We ran harmonic transition-state theory on RPBE//rev-vdW-DF2 on the reaction MoO2I2* → MoO2I* + I* on Mo(111) (remark: it probably has a faster way to split) and found that its log10 of the reactive sticking probability at 300 °C is 0.0. We ran harmonic transition-state theory on optB88-vdW//rev-vdW-DF2 on the reaction Ir(MeCp)(cod)* → Ir(MeCp)* + cod* on Ir(111) precovered with 7.4 O per nm² (1.61 nm² cell, cod: 1,5-cyclooctadiene) (remark: the same calculation in rev-vdW-DF2 missed its lab check on clean surfaces' barriers; DFT didn't follow the whole path; may be too fast, as any rise to the separated fragments isn't counted) and found that its common logarithm of the reaction probability per surface collision from the gas phase at 300 °C, layer blocking not included is -6.0. When the splitting of surface-bound Si2H6 into adsorbed SiH3SiH2 and one hydrogen adatom on the silicon-terminated (112) face of tetragonal MoSi2 precovered with 5.6 iodine atoms per square nanometer (lateral cell area: 1.24 nm²) is calculated with harmonic transition-state theory on r2SCAN+rVV10//rev-vdW-DF2 (remark: the same calculation in rev-vdW-DF2 missed its lab check on clean surfaces' barriers; the barrier may be far too high, as the path may not begin at the reactant's lowest pose; the surface itself rearranges; the layer rearranges into a higher form than its reference, and a lower one may exist; the search may have missed a lower arrangement of the layer), the common logarithm of the reaction probability per surface collision from the gas phase at 300 °C, layer blocking not included is -7.1. We ran harmonic transition-state theory on rev-vdW-DF2 on the reaction Ti(N(CH3)2)3(Cp)* → Ti(N(CH3)2)3* + (Cp)* on Si-terminated C54-TiSi2(111) precovered with 7.7 CH3 per nm² (lateral cell area: 1.82 nm²) (remark: this method missed its lab check on clean surfaces' barriers; the surface itself rearranges; only an estimate, as no saddle converged; may be too fast, as any rise to the separated fragments isn't counted) and found that its common logarithm of the reaction probability per surface collision from the gas phase at 300 °C, layer blocking not included is -19.1. When the reaction Rh(MeCp)(chd)* → Rh(chd)* + (MeCp)* on Rh(211) precovered with 11.2 H per nm² (1.78 nm² cell, chd: 1,3-cyclohexadiene) is calculated with harmonic transition-state theory on rev-vdW-DF2 (remark: this method missed its lab check on clean surfaces' barriers; may be too fast, as any rise to the separated fragments isn't counted), the common logarithm of the reaction probability per surface collision from the gas phase at 300 °C, layer blocking not included is 0.0. When the reaction Ru(CH3)Cp(CO)2* → RuCp(CO)2* + CH3* on Ru(0001) precovered with 7.5 NH per nm² (1.59 nm² cell) is calculated with harmonic transition-state theory on RPBE//rev-vdW-DF2 (remark: the layer has a lower arrangement that the search missed; may be too fast, as any rise to the separated fragments isn't counted), the common logarithm of the reaction probability per surface collision from the gas phase at 300 °C, layer blocking not included is -21.2. When dissociation of adsorbed AlCl into adsorbed Al and Cl on Al/Rh-terminated RhAl(110) precovered with 8.9 O per nm² (lateral cell area: 1.01 nm²) is calculated with harmonic transition-state theory on r2SCAN+rVV10//rev-vdW-DF2 (remark: the same calculation in rev-vdW-DF2 missed its lab check on clean surfaces' barriers; the saddle has no imaginary mode on a rigid slab; the surface itself rearranges; the layer rearranges into a higher form than its reference, and a lower one may exist; may include a further rebuilding of the surface; any barrier to entering the layer is left out), the common logarithm of the reaction probability per surface collision from the gas phase at 300 °C, layer blocking not included is 0.0. We ran harmonic transition-state theory on optB88-vdW//rev-vdW-DF2 on dissociation of adsorbed AlH(CH3)2 into Al(CH3)2* and H* on Al-terminated RuAl(100) bearing 11.2 CO per nm² (lateral cell area: 1.07 nm²) (remark: the same calculation in rev-vdW-DF2 missed its lab check on clean surfaces' barriers; the surface itself rearranges; the layer rearranges into a higher form than its reference, and a lower one may exist) and found that its common logarithm of the reaction probability per surface collision from the gas phase at 300 °C, layer blocking not included is -20.0. When the reaction Si3H8* → SiH3SiH2* + SiH3* on Si-terminated TaSi2(10-12) precovered with 7.9 Br per nm² (1.53 nm² cell) is calculated with harmonic transition-state theory on RPBE//rev-vdW-DF2 (remark: the layer has a lower arrangement that the search missed; the surface itself rearranges; the layer rearranges into a higher form than its reference, and a lower one may exist; may include a further rebuilding of the surface; only an estimate, as no saddle converged), the common logarithm of the reaction probability per surface collision from the gas phase at 300 °C, layer blocking not included is -41.7. When SiH4(ads) → SiH3(ads) + H(ads) on Mo3Si(110) (Si termination, F precoverage 17.7 nm⁻²) (lateral cell area: 1.35 nm²) is calculated with harmonic transition-state theory on optB88-vdW//rev-vdW-DF2 (remark: the same calculation in rev-vdW-DF2 missed its lab check on clean surfaces' barriers; the barrier may be too high, as the path starts above the reactants' lowest state; the surface itself rearranges; the layer rearranges into a higher form than its reference, and a lower one may exist), the common logarithm of the reaction probability per surface collision from the gas phase at 300 °C, layer blocking not included is -21.3.